Calculated properties

When the ligand transfer F* + NbCl5 → Cl* + NbFCl4, which hands Cl to a top Al atom (originally bonded to 2 O and 2 F) on a-Al₂O₃ with 7.2 F/nm² (1.11 nm² surface cell) is calculated with r²SCAN+rVV10 (remark: one patch of a glass that a learned potential made; the surface is metastable, as it has a lower form), the Bader charge of the reacting Al atom in the activated complex is 2.58 e, the Bader charge of the reacting F atom in the activated complex is -0.74 e, the Bader charge of the reacting Nb atom in the activated complex is 2.54 e and the Bader charge of the reacting Cl atom in the activated complex is -0.81 e.